Simulation summary

Calculations on N migration by the interstitial mechanism in TiAl (space group P4/mmm) with PBEsol on rescaled r2SCAN geometries (remark: not checked against measurements; run without spin, though r2SCAN would give the crystal moments; reaching this path from the most stable site may cost more) yield a migration barrier for diffusion within the (001) plane (without zero-point energy) of 2.22 eV and a migration barrier for diffusion within the (001) plane (with zero-point energy from r2SCAN) of 2.19 eV.